First-principles data

AlN(10-10) slab, otherwise clean, reaction GaCl2* → GaCl* + Cl* (decomposition of an adsorbed fragment; the group's Cl moves to a surface Al atom that is three or more bonds from its site, and its Ga atom bonds to a surface N atom that is two bonds from its site) at two bonded surface atoms (Al-H and N-GaCl2), 1.23 nm² supercell / r2SCAN+rVV10 (remark: the surface rearranged as it relaxed) / post-reaction bond distance R(Cl-Al) of the newly formed bond: 2.53 angstrom / post-reaction bond distance R(Ga-N) of the newly formed bond: 1.99 angstrom
a-AlOF, ligand transfer F* + NbCl5 → Cl* + NbFCl4, which hands Cl to a top Al atom (originally bonded to 4 F and 2 O), 1.39 nm² surface cell / r2SCAN+rVV10 (remark: one site of one small amorphous model; the starting site has a lower form) / equilibrium length of the newly formed Cl-Al bond in the optimized product structure: 2.60 angstrom